Calculated properties

[PET-OMat-S (machine-learned potential)] ordered HgS₀.₅Se₀.₅ (R3m, #160), at the lattice parameters of Cd₂SSe: wavenumber of the lowest-lying optical phonon at the Brillouin zone centre (negative if imaginary) = 23.53 cm-1
[Stillinger-Weber (force field)] ZnHg5Te6 (P31m): wavenumber of the lowest-lying optical phonon at the Brillouin zone centre (negative if imaginary) = 40.14 cm-1
[PBE+D3(BJ)] ordered GaSe₀.₂₅S₀.₇₅ (P3m1, #156), (0001) in-plane biaxial strain of +1.5%, no out-of-plane cell relaxation: wavenumber of the lowest-lying optical phonon at the Brillouin zone centre (negative if imaginary) = 19.59 cm-1
[LDA] ThCu₂ (P6/mmm, #191): wavenumber of the lowest-lying optical phonon at the Brillouin zone centre (negative if imaginary) = 129.6 cm-1